Calculated properties

The (010) surface of Li2ZnSnSe4 (space group Pc) was studied in r2SCAN+rVV10, where its ionization potential (IP) equals 6.20 eV.

Within r2SCAN+DMFT at 600 K with a fixed double counting, paramagnetic, Heusler Co2ZrSn (space group Fm-3m) (double counting: fixed, kelvin: 600) is found to have a DMFT gap in the paramagnetic phase of 0.0 eV.

Tl3AsO4 (space group P63) was studied in r2SCAN, where its V/N equals 21.5 Å3/atom.

Within r2SCAN+U+rVV10, Ga2VO4 (space group Imma) is found to have a V/N of 10.4 Å3/atom.

Within r2SCAN+rVV10, SnS2 (space group Fd-3m) is found to have a shallow-donor binding energy in the hydrogenic effective-mass approximation of 44.1 meV, a donor Bohr radius of 13.0 Å and a static permittivity ε_s in the screened Coulomb potential of a point charge of 12.5.

The (01-12) surface of La12Ag3CuGe4S28 (space group P3) was studied in r2SCAN (remark: may be polar), where its surface energy per unit area equals 0.73 J/m2.

Within r2SCAN, Bi3FeNb12O36 (space group P1) (remark: the magnetic order is undecided) is found to have a highest magnetic moment on any atom of 3.77 Bohr magnetons, a volume magnetization μ_0M of 0.09 T and an energy advantage of parallel spin alignment over the best alternative arrangement of 0.0 meV per magnetic atom.

The (110) surface of AgZn2InO4 (space group I-42m) was studied in r2SCAN, where its surface energy per unit area equals 0.88 J/m2.

Zr5CuSb3 (space group P63/mcm) was studied in r2SCAN+rVV10, where its elongation of the Wulff polyhedron equals 1.11, its particle flatness (Wulff model) equals 1, its largest {hkl} Wulff area fraction equals 53 %, its area-averaged γ of the equilibrium crystal shape (ECS) equals 1.589 J/m2, its formation energy ΔE_f for a 5 nm crystallite equals -0.540 eV/atom and its degree of sphericity of the equilibrium crystal habit equals 0.93.

the PrRu2B(001) surface (space group Pnma) was studied in RPBE, where its RPBE molecular adsorption energy of N2 equals -0.53 eV.

Interstitial Cl in LaAsTe (space group Pnma) was studied in a hydrogen-like model (on r2SCAN's band mass) (remark: a hydrogen-like estimate), where its donor ionisation energy (E_C − E_D) equals 0.01 eV and its energy separation between the deepest defect level and the nearest band edge equals 0.01 eV.

Cd2AuGaTe2S2 (space group Cm) was studied in r2SCAN+rVV10, where its theoretical bandgap energy equals 0.00 eV.

Va_Ta⁰ in LaTaN3 (space group P21/c) was studied in r2SCAN, where its change in net spin moment caused by a single vacancy equals 1 Bohr magnetons.

Within r2SCAN, Cu5Au6 (space group Immm) is found to have an average energy of a set of vacancies of 0.49 eV.

the ScVO4(112) surface (space group Cmcm) was studied in r2SCAN+U, where its ionization potential (IP) equals 7.57 eV.

La2Zr2O7 (space group Cmc21) was studied in HSE06, where its theoretical bandgap energy equals 5.39 eV.